Simulation summary

## Hf2AsP (P63/mmc)
hybrid DFT (HSE06) results
N(E) within ~0.4 eV of E_F: 0.202 states/eV per atom

## Fe2CoNi3 (Cmmm)
DFT (r2SCAN) results
N(E) within ~0.4 eV of E_F: 0.555 states/eV per atom
spin polarization near the Fermi level: -53.56 %
maximum spin magnetic moment on a single atom: 3.055 μB

## B1 tantalum monocarbide, aluminum at the tantalum position, 12.5% Al substitution
DFT (PBEsol) results
N(E) within ~0.4 eV of E_F: 0.300 states/eV per atom

## Y2NiZn (Fm-3m), platinum at the nickel position, 1 in every 8 substituted
DFT (PBEsol) results
N(E) within ~0.4 eV of E_F: 0.698 states/eV per atom

## Ti4Al3 (Cmmm)
MS1 results
N(E) within ~0.4 eV of E_F: 0.630 states/eV per atom

## SrAu4Sb (F-43m)
DFT (r2SCAN) results
N(E) within ~0.4 eV of E_F: 0.334 states/eV per atom

## CeAu4Zn2 (I4/mmm)
OFR2 results
N(E) within ~0.4 eV of E_F: 0.876 states/eV per atom
spin polarization near the Fermi level: 50.93 %
maximum spin magnetic moment on a single atom: 0.763 μB

## Sn7Ge2Si5 (Imm2)
MS1 results
N(E) within ~0.4 eV of E_F: 0.089 states/eV per atom

## α-Ti (P63/mmc), Fe substituting for Ti, 1 in 36
DFT (r2SCAN) results
N(E) within ~0.4 eV of E_F: 1.138 states/eV per atom
spin polarization near the Fermi level: 0.95 %
total magnetization of the cell: 4.484 μB
maximum spin magnetic moment on a single atom: 3.053 μB

## Pd9In2Sb (P4/mmm), cadmium at the indium position, 1 in every 8 substituted
DFT (r2SCAN) results
N(E) within ~0.4 eV of E_F: 0.581 states/eV per atom

## TaV3Ga2C2 (P3m1), iron at the vanadium position (site 1 of 3), 8.33% Fe substitution
DFT (r2SCAN) results
N(E) within ~0.4 eV of E_F: 0.516 states/eV per atom
spin polarization near the Fermi level: -4.91 %
maximum spin magnetic moment on a single atom: 2.550 μB

## Pd9CuBi2 (P4/mmm), Sb substituting for Bi, 1 in 4
optB88-vdW results
N(E) within ~0.4 eV of E_F: 0.672 states/eV per atom

## W3Mo13 (Amm2), neutral molybdenum vacancy (site 2 of 7), 32 atoms per supercell
r2SCAN+SOC results
remark: doubtful
N(E) within ~0.4 eV of E_F: 0.545 states/eV per atom

## RuPtNi2Al2 (P4mm), neutral ruthenium vacancy, 24 atoms per supercell
DFT-LDA results
N(E) within ~0.4 eV of E_F: 0.788 states/eV per atom

## EuRhAl4Si2 (P4/mmm), ruthenium at the rhodium position, 1 in every 4 substituted
DFT (r2SCAN) results
N(E) within ~0.4 eV of E_F: 0.454 states/eV per atom
spin polarization near the Fermi level: 48.51 %
total magnetization of the cell: 27.54 μB
maximum spin magnetic moment on a single atom: 6.821 μB

## MnAgZn (P4/nmm), neutral manganese on the zinc site, 24 atoms per supercell
vdW-DF2 results
remark: doubtful
N(E) within ~0.4 eV of E_F: 0.680 states/eV per atom
spin polarization near the Fermi level: 1.11 %
total magnetization of the cell: 3.197 μB
maximum spin magnetic moment on a single atom: 3.084 μB